## LaRh4Ge2 [P42/mnm]
PET-OMAD-S (machine-learned potential) results
Hill shear modulus: 61.23 GPa
E_VRH: 163.4 GPa
C11: 216.3 GPa
C12: 148.0 GPa
C13: 124.5 GPa
C33: 256.4 GPa

## Sr2Pd2Ga [Fdd2]
PET-OMAD-S (machine-learned potential) results
Hill shear modulus: 21.79 GPa
E_VRH: 57.41 GPa
ν_H: 0.318
longitudinal acoustic velocity (polycrystalline average): 3.542 km/s
polycrystalline shear wave velocity: 1.831 km/s
θ_D^el: 213.4 K

## Si₅Ge₃Sn₂ [Cm]
PET-OMAD-S (machine-learned potential) results
Hill shear modulus: 35.98 GPa
E_VRH: 91.62 GPa
ν_H: 0.273
Vickers hardness H_V from an empirical formula: 5.434 GPa
longitudinal acoustic velocity (polycrystalline average): 5.209 km/s
polycrystalline shear wave velocity: 2.911 km/s

## Na2CuCaYS4 [P-42m]
PET-OMAD-S (machine-learned potential) results
Hill shear modulus: 15.00 GPa
E_VRH: 41.00 GPa
highest Gamma-point phonon wavenumber of the calculated cell: 345.9 cm⁻¹
ν_H: 0.366
longitudinal acoustic velocity (polycrystalline average): 5.087 km/s
polycrystalline shear wave velocity: 2.335 km/s

## PtCoF₆ [P3̄1c]
AM05 results
Hill shear modulus: 31.41 GPa
E_VRH: 82.27 GPa
C11: 100.4 GPa
C12: 51.48 GPa
C13: 59.93 GPa

## Hg₃CdSTe₃ [Amm2]
PBEsol results
Hill shear modulus: 13.68 GPa
E_VRH: 37.24 GPa
ν_H: 0.361
longitudinal acoustic velocity (polycrystalline average): 2.935 km/s
polycrystalline shear wave velocity: 1.368 km/s
θ_D^el: 144.3 K

## In₈Pt₆Si [R3̄]
MACE-MPA-0 (machine-learned potential) results
Hill shear modulus: 34.29 GPa
E_VRH: 92.60 GPa
C11: 147.8 GPa
C12: 83.51 GPa
C13: 81.44 GPa
C33: 140.7 GPa

## SnPb₂S₂Te [P3̄m1]
PBEsol results
Hill shear modulus: 30.95 GPa
E_VRH: 77.99 GPa
C11: 93.90 GPa
C12: 27.87 GPa
C13: 42.05 GPa
C33: 75.82 GPa

## WPdP₂ [P6₃/mmc]
PBEsol results
Hill shear modulus: 79.10 GPa
E_VRH: 209.8 GPa
C11: 268.1 GPa
C12: 149.7 GPa
C13: 164.5 GPa
C33: 327.6 GPa

## InRh₄Mg₅ [P4/mmm]
PET-OMat-S (machine-learned potential) results
Hill shear modulus: 43.31 GPa
E_VRH: 110.8 GPa
C11: 139.4 GPa
C12: 64.47 GPa
C13: 63.25 GPa
C33: 102.4 GPa

## Ni₂LaGeN [Cmcm]
PET-OMat-S (machine-learned potential) results
Hill shear modulus: 67.23 GPa
E_VRH: 173.9 GPa
ν_H: 0.293
longitudinal acoustic velocity (polycrystalline average): 5.458 km/s
polycrystalline shear wave velocity: 2.953 km/s
θ_D^el: 399.9 K

## CuFeHf₂ [P4/mmm]
PET-OMat-S (machine-learned potential) results
Hill shear modulus: 45.99 GPa
E_VRH: 123.9 GPa
C11: 196.5 GPa
C12: 94.22 GPa
C13: 112.3 GPa
C33: 182.8 GPa

## CaMg5Sn6 [C2/m]
MACE-MPA-0 (machine-learned potential) results
remark: doubtful
Hill shear modulus: 10.30 GPa
E_VRH: 28.56 GPa
ν_H: 0.386
longitudinal acoustic velocity (polycrystalline average): 3.362 km/s
polycrystalline shear wave velocity: 1.446 km/s
θ_D^el: 167.4 K

## AlInPSb [P222₁]
PBEsol results
Hill shear modulus: 29.42 GPa
E_VRH: 75.79 GPa
ν_H: 0.288
Vickers hardness H_V from an empirical formula: 4.442 GPa

## SnAg₂MgSe₄ [I4̄2m]
SevenNet-l3i5 (machine-learned potential) results
Hill shear modulus: 12.44 GPa
E_VRH: 34.13 GPa
C11: 54.12 GPa
C12: 40.20 GPa
C13: 38.27 GPa
C33: 56.19 GPa

## Zr₃Sr₂O₈ [C2/m]
MACE-MPA-0 (machine-learned potential) results
Hill shear modulus: 36.98 GPa
E_VRH: 98.56 GPa
ν_H: 0.333
longitudinal acoustic velocity (polycrystalline average): 5.647 km/s
polycrystalline shear wave velocity: 2.828 km/s
θ_D^el: 375.3 K

## GaPdRu₂Sc₄ [R3̄m]
PET-OMAD-S (machine-learned potential) results
Hill shear modulus: 46.16 GPa
E_VRH: 123.1 GPa
C11: 190.4 GPa
C12: 96.32 GPa
C13: 83.15 GPa
C33: 202.3 GPa

## RhLa₂ [R3̄m]
PET-OMat-S (machine-learned potential) results
Hill shear modulus: 10.45 GPa
E_VRH: 26.73 GPa
C11: 55.13 GPa
C12: 26.06 GPa
C13: 18.10 GPa
C33: 13.78 GPa

## PdMoWV [I4mm]
PET-MAD-S 1.6 (machine-learned potential) results
Hill shear modulus: 68.74 GPa
E_VRH: 185.6 GPa
highest Gamma-point phonon wavenumber of the calculated cell: 266.2 cm⁻¹
V₂MoPd–W₂MoPd mixing energy (P4/nmm endmembers as reference): 16.04 meV/atom
ν_H: 0.350
longitudinal acoustic velocity (polycrystalline average): 4.973 km/s

## CoAgCu4 [P4mm]
PET-OMat-S (machine-learned potential) results
Hill shear modulus: 45.43 GPa
E_VRH: 122.6 GPa
C11: 213.2 GPa
C12: 82.47 GPa
C13: 119.6 GPa
C33: 155.8 GPa

## Bi₂In₂CuAg [F222]
PET-MAD-S 1.6 (machine-learned potential) results
Hill shear modulus: 8.30 GPa
E_VRH: 23.78 GPa
ν_H: 0.433
longitudinal acoustic velocity (polycrystalline average): 2.706 km/s
polycrystalline shear wave velocity: 0.930 km/s
θ_D^el: 109.7 K

## Al₂Cu₄Ni [Cm]
EAM (force field) results
Hill shear modulus: 19.12 GPa
E_VRH: 53.10 GPa
ν_H: 0.389
longitudinal acoustic velocity (polycrystalline average): 4.003 km/s
polycrystalline shear wave velocity: 1.707 km/s
θ_D^el: 242.7 K

## PbSnO3 [R3c]
HSE06 results
Hill shear modulus: 70.34 GPa
E_VRH: 178.8 GPa
C11: 249.6 GPa
C12: 110.2 GPa
C13: 66.95 GPa
C33: 200.3 GPa

## Bi₃TeSe₃ [P2₁/m]
MACE-MPA-0 (machine-learned potential) results
remark: doubtful: it relaxed to a cell whose proportions differ from the given one's by over 8%
Hill shear modulus: 11.80 GPa
E_VRH: 30.97 GPa
ν_H: 0.312
longitudinal acoustic velocity (polycrystalline average): 2.490 km/s
polycrystalline shear wave velocity: 1.302 km/s
θ_D^el: 134.2 K

## Al₃Fe₄Ta [P4/mmm]
PET-OMat-S (machine-learned potential) results
Hill shear modulus: 98.66 GPa
E_VRH: 251.1 GPa
C11: 298.5 GPa
C12: 127.1 GPa
C13: 129.2 GPa
C33: 289.6 GPa

## Na₄Rb₂Cs₂Se₃S [I4mm]
MACE-MPA-0 (machine-learned potential) results
Hill shear modulus: 10.53 GPa
E_VRH: 27.11 GPa
highest Gamma-point phonon wavenumber of the calculated cell: 195.4 cm⁻¹
CsRbNa₂S₂–CsRbNa₂Se₂ mixing energy (P4mm endmembers as reference): 3.768 meV/atom
ν_H: 0.287
longitudinal acoustic velocity (polycrystalline average): 3.217 km/s

## NbTl₂CsTeSe₃ [Cm]
PET-OMat-S (machine-learned potential) results
Hill shear modulus: 5.13 GPa
E_VRH: 12.66 GPa
highest Gamma-point phonon wavenumber of the calculated cell: 308.3 cm⁻¹
CsTl₂NbTe₄–CsTl₂NbSe₄ mixing energy (I4̄2m endmembers as reference): -9.330 meV/atom
ν_H: 0.235
longitudinal acoustic velocity (polycrystalline average): 1.647 km/s

## InPO4 [I-4]
MACE-MPA-0 (machine-learned potential) results
Hill shear modulus: 11.99 GPa
E_VRH: 29.34 GPa
C11: 43.92 GPa
C12: -4.74 GPa
C13: 13.72 GPa
C33: 26.20 GPa

## Sn₄AgPd₂ [R3̄m]
PBEsol results
Hill shear modulus: 25.45 GPa
E_VRH: 69.73 GPa
C11: 113.8 GPa
C12: 78.45 GPa
C13: 69.33 GPa
C33: 144.0 GPa

## Zn₃BeTeS₃ [R3m]
PET-MAD-S 1.6 (machine-learned potential) results
Hill shear modulus: 36.13 GPa
E_VRH: 92.43 GPa
highest Gamma-point phonon wavenumber of the calculated cell: 493.4 cm⁻¹
BeZn₃Te₄–BeZn₃S₄ mixing energy (P4̄3m endmembers as reference): 63.20 meV/atom
ν_H: 0.279
longitudinal acoustic velocity (polycrystalline average): 5.176 km/s

## VNi4Al [C2/m]
PET-OMat-S (machine-learned potential) results
Hill shear modulus: 73.33 GPa
E_VRH: 194.3 GPa
ν_H: 0.325
longitudinal acoustic velocity (polycrystalline average): 6.130 km/s
polycrystalline shear wave velocity: 3.122 km/s
θ_D^el: 461.4 K

## Sn2Cd2PbSeTe4 [Cmmm]
PET-OMAD-S (machine-learned potential) results
Hill shear modulus: 21.25 GPa
E_VRH: 55.14 GPa
highest Gamma-point phonon wavenumber of the calculated cell: 153.7 cm⁻¹
ν_H: 0.298
longitudinal acoustic velocity (polycrystalline average): 3.200 km/s
polycrystalline shear wave velocity: 1.718 km/s